Computed values

## Al7Mn2 (space group C2/m)
r2SCAN results
average distance from the Al site to its first coordination shell: 2.797 Å

## Al8N4P2SbAs (space group Cm)
r2SCAN results
remark: doubtful: the result may have an error that comes from the set-up or the analysis
average distance from the Al site to its first coordination shell: 2.108 Å